According to PBEsol, the (112̄0) surface plane of Co-Ag-Al compound CoAgAl₂ (No. 164) (8.5 Å slab) has a D(E) averaged from about 0.2 eV below to about 0.2 eV above EF of 0.625 states/eV per atom, a degree of spin polarisation around EF of -29.11 % and a max. atomic spin moment ms of 0.900 μB.

At the rev-vdW-DF2 level, Y3PdAuAgIn3 (P3) shows a D(E) averaged from about 0.4 eV below to about 0.4 eV above EF of 0.466 states/eV per atom.

According to optB86b-vdW, Ga_Si in zinc metasilicate (No. 72) (1/12 substitution) has a net spin magnetization integrated over the cell of 0.926 μB and a max. atomic spin moment ms of 0.191 μB.

At the PET-OMAD-S (machine-learned potential) level, V_Sr× in Sr-Pd-Bi compound SrPd₂Bi₂ (No. 2) (30-atom cell, chemical potentials of the pure elements) shows a ΔEf of 3.0 eV.

According to r²SCAN, Sb₄As₂S₃ (No. 12) (remark: doubtful: it relaxed to a cell whose proportions differ from the given one's by over 8%) has an enthalpy of formation of -0.1 eV atom⁻¹.

According to mBEEF, the (001) surface plane of MgB₂C₂ (No. 58) (8.3 Å slab) has a CBM depth below vacuum of 3.5 eV.

At the HSE06 level, the (110) surface of FeRh5Ga4 (P4/mmm) (6.3 Å film) shows a net spin moment of 0.5 Bohr magnetons per atom.

At the HISS level, the (10-11) surface of SrMn2F6 (P-31m) (14.0 Å film) (remark: doubtful: the result may have an error that comes from the set-up or the analysis) shows a max. atomic spin moment ms of 4.486 μB.

According to r²SCAN, the Na-In compound NaIn₃ (No. 221) has a cell parameter a of 4.650 Å.

At the LDA level, V_Mg× (next to 1 Bi, 10 Mg and 1 Nb) in Mg-Nb-Bi compound Mg₁₄NbBi (No. 187) (48-atom cell, chemical potentials of the pure elements) (remark: doubtful: it includes the strain energy of another functional's geometry) shows a ΔEf of 1.0 eV.

According to r²SCAN, the (100) surface plane of In₂AlN₂As (No. 44) (3.7 Å slab) has a γ_surf of 0.7 J/m^2.

At the HSE06 level, the (111) surface plane of Rh-Sn compound Rh₃Sn (No. 221) (4.5 Å slab) shows a calculated bandgap energy of 0.0 eV.